Simulation summary

r²SCAN gives Ta₄Ir₅Sb₅ [#82] a largest longitudinal e of 0.41 C/m², a largest longitudinal d of 2.6 pC/N, a largest shear d of 4.8 pC/N, a size of hydrostatic d of 0.0 pC/N, a largest longitudinal g of 13.0 mV m/N and a largest thickness coupling k2 of 0.3 %. r2SCAN+U and HSE06 predicts that Ba₃Fe₂Ge₄O₁₄ [#5] has a largest longitudinal e of 1.10 C/m², a largest longitudinal d of 28.9 pC/N, a largest shear d of 42.2 pC/N, a size of hydrostatic d of 6.3 pC/N, a largest longitudinal g of 182 mV m/N and a largest thickness coupling k2 of 9.0 %.